DFT results

r2SCAN run on KHgF4 in I4/mcm finished: nearest neighbours (Hg–F) = 2.05 Å, nearest neighbours (K–F) = 2.67 Å
r²SCAN+rVV10 run on U₂CdRb₂Te₆ in C2/m finished: electron density of states mass = 4.2 m_e, effective density of conduction states at 300 K = 2.1e+20 per cm³, distance to the next conduction band of its spin = 0.00 eV, hole mass = 7.1 m_e, hole density of states mass = 8.2 m_e, effective density of valence states at 300 K = 5.9e+20 per cm³
r2SCAN run on PtFe₄W in F4̄3m finished: nearest neighbours (Fe–Fe) = 2.36 Å, nearest neighbours (Fe–Pt) = 2.79 Å, nearest neighbours (W–Fe) = 2.79 Å
r2SCAN run on Sn₂AlBa₂ in Ibam finished: plasma frequency = 2.65 eV, rms Fermi velocity = 4.44 ×10⁵ m/s, resistivity times mean free path = 32.6 ×10⁻¹⁶ Ω m², lowest plasma frequency = 1.28 eV, highest plasma frequency = 3.75 eV, resistivity times mean free path along best axis = 17.3 ×10⁻¹⁶ Ω m²
r2SCAN run on BiNa₂SbO₄ in C2 finished: formation energy = -1.6 eV/atom
r²SCAN+U run on HfMnBa₂O₆ in Fm3̄m finished: quadrupole coupling size (Mn) = 0.247 MHz, highest NQR line (Mn) = 0.074 MHz, field gradient Vzz (Hf) = 0.034 ×10²¹ V/m², field gradient's asymmetry (Hf) = 0.00, quadrupole coupling size (Hf) = 2.75 MHz, highest NQR line (Hf) = 0.589 MHz
r²SCAN+rVV10 run on InMgRbP₂ in C2/m finished: energy above hull = 15 meV/atom, cohesive energy = 3.08 eV/atom, density = 3.37 g/cm³
r2SCAN run on RuMg₃ in Pmmn finished: electrons per atom (filled shells, Ru 4d) = 8.2, band centre from the Fermi level (filled shells, Ru 4d) = -1.45 eV
r2SCAN run on SrMg3GeN4 in Cm finished: electron effective mass = 0.28 m_e
r2SCAN run on Ga₂Ir₄FeMg in P4/mmm finished: site moments (Fe) = 3.39 μB, site moments (Ir) = 0.25 μB
r2SCAN run on VWRuPt in Pmmm finished: absorption of a small sphere in water (400 to 700 nm) = 8.8 μm²/μm³, absorption of a small sphere in water (700 to 1350 nm) = 4.1 μm²/μm³
r²SCAN+U run on CaCo4O8 in C2/m finished: elastic constant (C44) = 33.3 GPa, elastic constant (C55) = 27.1 GPa, elastic constant (C66) = 103 GPa, elastic constant (C15) = 5.7 GPa, elastic constant (C25) = -7.6 GPa, elastic constant (C35) = -0.7 GPa
r²SCAN+rVV10 shifted to the HSE06 gap run on GaTlSe₂ in I4/mcm finished: calculated onset above band gap = 1.08 eV, onset of direct absorption at 10 per μm = 2.62 eV, direct absorption at 589 nm = 1.4 per μm, efficiency of an ideal solar cell 0.5 μm thick by direct absorption = 9.6 %
r2SCAN run on Sc8FeSn2 in Immm finished: formation energy = -0.3 eV/atom
r²SCAN+rVV10 run on C₉H₂₀Cl₂N₂O₅Pt in P1̄ finished: electrons per atom (filled shells, C 2p) = 2.8, band centre from the valence band top (filled shells, C 2p) = -5.01 eV, electrons per atom (filled shells, O 2p) = 4.6, band centre from the valence band top (filled shells, O 2p) = -3.27 eV, electrons per atom (filled shells, Cl 3p) = 5.5, band centre from the valence band top (filled shells, Cl 3p) = -1.69 eV
r²SCAN+U+rVV10 run on MnCeI₆ in P3̄1m finished: band centre from the valence band top (filled shells, I 5p) = -1.55 eV
r2SCAN run on Co₃Ta₂Si in P6₃/mmc (remark: metallic, and in good metals electrons carry most of the heat) finished: bulk over shear modulus = 1.97, longitudinal sound speed = 5.96 km/s, transverse sound speed = 3.28 km/s, mean sound speed = 3.65 km/s, Debye temperature = 469 K, minimum lattice thermal conductivity = 1.3 W/(m K)
r2SCAN run on Zr₃Y₅ in Cmmm finished: reflectance (450 nm) = 55 %, reflectance (550 nm) = 55 %, reflectance (633 nm) = 55 %, reflectance (650 nm) = 56 %
r2SCAN run on Rh₂YLaGe₄ in Immm finished: electrons per atom (filled shells, Rh 4d) = 8.3, band centre from the Fermi level (filled shells, Rh 4d) = -2.77 eV, electrons per atom (filled shells, Ge 4s) = 1.4, band centre from the Fermi level (filled shells, Ge 4s) = -8.67 eV, electrons per atom (filled shells, Ge 4p) = 2.7, band centre from the Fermi level (filled shells, Ge 4p) = -2.95 eV
r2SCAN run on Pu₂NiNaS₄ in Cmcm finished: states at the Fermi level per eV per atom of its element (Ni 3d) = 1.21, states at the Fermi level per eV per atom of its element (Pu 6d) = 0.11, states at the Fermi level per eV per atom of its element (Pu 5f) = 0.69, states at the Fermi level per eV per atom of its element (S 3p) = 0.071
r2SCAN run on Ru₆UP₄ in P6̄m2 finished: reflectance (450 nm) = 53 %, reflectance (550 nm) = 52 %, reflectance (633 nm) = 52 %, reflectance (650 nm) = 53 %
r2SCAN run on Al₃Mn₃V₂ in Immm finished: mean Bader charge (V) = 0.36 e, mean Bader charge (Mn) = -0.71 e, mean Bader charge (Al) = 0.47 e
r2SCAN run on CdLiKS₂ in P3m1 finished: distance to the next valence band = 0.00 eV
r2SCAN run on Cu₅Pd₆V in Cmmm finished: largest spin moment within a sphere = 1.38 μB